First-principles data

Crystal & Symmetry & Theory & Result \\
\hline
orthorhombic Ga4IrLa & #63 & r2SCAN & Vzz at the Ir nucleus 9.72 ×10²¹ V/m²; asymmetry parameter of the electric field gradient at Ir 0.39 \\
tetragonal Pt4Rh4Sb & #139 & r2SCAN & Vzz at the Rh nucleus -0.57 ×10²¹ V/m²; asymmetry parameter of the electric field gradient at Rh 0.56; Vzz at the Pt nucleus -3.11 ×10²¹ V/m²; asymmetry parameter of the electric field gradient at Pt 0.23 \\